Calculated properties

Q: What does r2SCAN meta-GGA give for CdSc2N (Cmcm, orthorhombic)?
A: The magnetic moment is 0.00 μB per atom.

Task: estimate the DFT (PBEsol) result for the (041) facet of Fe2Er3Si3 (Cmcm, orthorhombic) (without spin polarization).
Answer: γ_surf 1.53 J/m2

Q: What does r2SCAN meta-GGA give for the (110) facet of AuPd2Ti2 (Cmcm, orthorhombic)?
A: The γ_surf is 1.83 J/m2.

Q: What does PBEsol+DMFT at 600 K with a fixed double counting give for AlMnHf (Amm2, orthorhombic)?
A: The spectral weight on magnetic ions normalised to the total at the poorer edge of the DMFT energy gap, assigned 0 if there is no gap or a broad band sets it is 0.00 %.

Task: estimate the AFQMC on cohesion (against r²SCAN+rVV10) result for AlZnSbTe (Pmm2, orthorhombic).
Answer: AFQMC correction to the cohesive energy -0.09 eV per atom

Q: What does r²SCAN+rVV10 give for RbGeICl2 (Cm, monoclinic)?
A: The average volume per atom is 34.7 Å^3/atom.

Task: estimate the r²SCAN+rVV10 result for YI2Cl (C2/m, monoclinic).
Answer: shear modulus G 5 GPa and elastic modulus 12 GPa

Q: What does r2SCAN meta-GGA give for Ruddlesden–Popper V2Sr3O7?
A: The average volume per atom is 12.4 Å^3/atom.